## InGaBSb₃ (Imm2)
DFT (PBEsol) results
lowest optical phonon at the zone centre (negative if imaginary): 35.90 cm⁻¹

## Ti₄MoNi (P4/mmm)
SevenNet-0 (machine-learned potential) results
lowest optical phonon at the zone centre (negative if imaginary): 71.83 cm⁻¹

## Pd₄Cu₃Ga₂ (P-3m1)
DFT (PBEsol) results
lowest optical phonon at the zone centre (negative if imaginary): 77.01 cm⁻¹

## AgCu9 (C2/m)
PET-MAD-S 1.6 (machine-learned potential) results
lowest optical phonon at the zone centre (negative if imaginary): 77.75 cm⁻¹

## CoPS (Pca21)
DFT (PBEsol) results
lowest optical phonon at the zone centre (negative if imaginary): 203.0 cm⁻¹

## Sr₃Au₂Al₇ (R-3m)
DFT (PBEsol) results
lowest optical phonon at the zone centre (negative if imaginary): 64.17 cm⁻¹

## Pd₃Sb₂ (Ibam)
MACE-MPA-0 (machine-learned potential) results
lowest optical phonon at the zone centre (negative if imaginary): 58.07 cm⁻¹

## Ta₅Mo₄Ni (P4/mmm)
EAM (force field) results
lowest optical phonon at the zone centre (negative if imaginary): 50.54 cm⁻¹

## BaBiS₂F (P4/nmm)
SevenNet-l3i5 (machine-learned potential) results
lowest optical phonon at the zone centre (negative if imaginary): -99.44 cm⁻¹

## hafnium germanate (HfGeO₄) (I4₁/amd)
DFT (PBEsol) results
lowest optical phonon at the zone centre (negative if imaginary): 105.0 cm⁻¹

## CaBiS2Cl (C2/m)
MACE-MPA-0 (machine-learned potential) results
lowest optical phonon at the zone centre (negative if imaginary): 31.18 cm⁻¹

## Ti₄MnSe₈ (F-43m)
PET-OMat-S (machine-learned potential) results
lowest optical phonon at the zone centre (negative if imaginary): 71.63 cm⁻¹